Computed values

We ran transition-state theory on rev-vdW-DF2//r2SCAN+rVV10 on the reaction O-H* + Ru(EtCp)(dmpd) → O-Ru(dmpd)* + EtCpH (Ru(EtCp)(dmpd) = (2,4-dimethylpentadienyl)(ethylcyclopentadienyl)ruthenium) on methyl-functionalized amorphous SiO$_2$ (model of SiOCH) with 2.8 Si-CH$_3$/nm² and 1.4 OH/nm² (1.45 nm² supercell, gas pressure 10 Pa) (remark: this method missed its lab check on sticking probabilities; one patch of a glass that a learned potential made; the slab may have a lower form) and found that its log10 of the net rate per site in s⁻¹, ignoring competing reactions (150 °C) is -17.2, its log10 of the net rate per site in s⁻¹, ignoring competing reactions (250 °C) is -13.2, its log10 of the net rate per site in s⁻¹, ignoring competing reactions (350 °C) is -10.4 and its log10 of the net rate per site in s⁻¹, ignoring competing reactions (450 °C) is -8.6.
We ran transition-state theory on rev-vdW-DF2//r2SCAN+rVV10 on the reaction [C3H4F3S]* + HfCl4 → Cl* + [C3H4F3S]HfCl3 at a full inhibitor layer of CF3C2H4SH (bound by CF3C2H4SH → C3H4SF3* + ½ H2; 5.7 per nm²) on bare Ru(0001) (1.57 nm² cell, gas at 10 Pa) (remark: not checked against measurements; an inhibitor lifts off the surface, over an unknown barrier; from a constrained structure, not a true saddle; includes a rearrangement of the surface; the top may be a constrained point on the way into the layer; with estimated vibrations) and found that its log10 of the net rate per site in s⁻¹, ignoring competing reactions (150 °C) is -28.6, its log10 of the net rate per site in s⁻¹, ignoring competing reactions (250 °C) is -23.2 and its log10 of the net rate per site in s⁻¹, ignoring competing reactions (350 °C) is -19.5.
When the reaction N-H* + HfCl4 → N-HfCl3* + HCl on (001)-oriented monoclinic HfO$_2$ with an aminated surface of 3.8 NH$_2$ bridges and 3.8 OH bridges per nm² (1.06 nm² supercell, gas pressure 10 Pa) is calculated with transition-state theory on ωB97M-V//r2SCAN+rVV10 (remark: r2SCAN+rVV10 missed its lab check on sticking probabilities; the slab has a lower form; with estimated vibrations), the log10 of the net rate per site in s⁻¹, ignoring competing reactions (150 °C) is -4.1, the log10 of the net rate per site in s⁻¹, ignoring competing reactions (250 °C) is -0.9, the log10 of the net rate per site in s⁻¹, ignoring competing reactions (350 °C) is 1.2 and the log10 of the net rate per site in s⁻¹, ignoring competing reactions (450 °C) is 2.8.
We ran transition-state theory on rev-vdW-DF2//r2SCAN+rVV10 on the reaction Mo(cht)(CO)3 → Mo(cht)(CO)2* + CO* (Mo(cht)(CO)3 = tricarbonyl(cycloheptatriene)molybdenum) at a full inhibitor layer of acetylacetone (enol) (bound by Hacac → C5H7O2* + ½ H2; 3.4 per nm²) on clean TiN(100) (1.78 nm² supercell, gas pressure 10 Pa) (remark: not checked against measurements; from a constrained structure, not a true saddle; its electronic state is in doubt; the final products' energy is unknown; with estimated vibrations) and found that its log10 of the net rate per site in s⁻¹, ignoring competing reactions (150 °C) is -51.7, its log10 of the net rate per site in s⁻¹, ignoring competing reactions (250 °C) is -42.4 and its log10 of the net rate per site in s⁻¹, ignoring competing reactions (350 °C) is -36.1.
When the reaction N-H* + NiCp2 → N-Ni(C5H5)* + CpH (NiCp2 = bis(cyclopentadienyl)nickel) on amorphous Si3N4 with 4.3 NH2 and 4.3 NH per nm² (1.16 nm² cell, gas at 10 Pa) is calculated with transition-state theory on rev-vdW-DF2//r2SCAN+rVV10 (remark: this method missed its lab check on sticking probabilities; a lower path may exist; a spin crossing wasn't calculated; its edge-sharing tetrahedra may be unusually reactive; one patch of a glass that a learned potential made; the slab has a lower form), the log10 of the net rate per site in s⁻¹, ignoring competing reactions (150 °C) is -8.1, the log10 of the net rate per site in s⁻¹, ignoring competing reactions (250 °C) is -7.0, the log10 of the net rate per site in s⁻¹, ignoring competing reactions (350 °C) is -6.2 and the log10 of the net rate per site in s⁻¹, ignoring competing reactions (450 °C) is -5.6.
When the reaction O-H* + WF6 → O-WF5* + HF on disordered RuO2 layer on Ru(0001), with 3.8 OH per nm² (a model of ruthenium's native oxide) (1.57 nm² cell, gas at 10 Pa) is calculated with transition-state theory on optB88-vdW//r2SCAN+rVV10 (remark: r2SCAN+rVV10 missed its lab check on sticking probabilities; a lower path may exist; includes a rearrangement of the surface; its electronic state is in doubt; one patch of a glass that a learned potential made; other bonds change too), the log10 of the net rate per site in s⁻¹, ignoring competing reactions (150 °C) is 0.9, the log10 of the net rate per site in s⁻¹, ignoring competing reactions (250 °C) is 0.7 and the log10 of the net rate per site in s⁻¹, ignoring competing reactions (350 °C) is 0.6.
We ran transition-state theory on optB88-vdW//r2SCAN+rVV10 on the reaction C4H11O3Si* + H2O → Si(nBu)(OH)3 + OH* at a full inhibitor layer of butyltrihydroxysilane (bound by Si(nBu)(OH)3 → SiC4H11O3* + ½ H2; 5.4 per nm²) on bare Cu(111) (1.48 nm² cell, gas at 10 Pa) (remark: r2SCAN+rVV10 missed its lab check on layers' densities and losses; a higher saddle may lie on the way; a lower path may exist) and found that its log10 of the net rate per site in s⁻¹, ignoring competing reactions (150 °C) is -9.3, its log10 of the net rate per site in s⁻¹, ignoring competing reactions (250 °C) is -5.7, its log10 of the net rate per site in s⁻¹, ignoring competing reactions (350 °C) is -3.2 and its log10 of the net rate per site in s⁻¹, ignoring competing reactions (450 °C) is -1.9.
We ran transition-state theory on rev-vdW-DF2//r2SCAN+rVV10 on the reaction Hf(NMe2)4 → C8H23HfN4* + H* (by C-H scission; Hf(NMe2)4 = tetrakis(dimethylamido)hafnium) at a full inhibitor layer of phenol (bound by phenol → C6H5O* + ½ H2; 2.7 per nm²) on clean tungsten (110) surface (1.48 nm² supercell, gas pressure 10 Pa) (remark: not checked against measurements; a product has no bond to the surface, and might desorb; assumes that the H is carried off; with estimated vibrations) and found that its log10 of the net rate per site in s⁻¹, ignoring competing reactions (150 °C) is -5.7, its log10 of the net rate per site in s⁻¹, ignoring competing reactions (250 °C) is -5.9 and its log10 of the net rate per site in s⁻¹, ignoring competing reactions (350 °C) is -6.0.